First-principles data

- RuGaH6 (space group R-3): PBEsol+SOC electronic density of states near the Fermi level (within about 0.2 eV) 0.586 states/eV per atom, maximum site-projected spin moment 0.819 Bohr magnetons, largest single-atom μ_orb (magnitude) 0.204 Bohr magnetons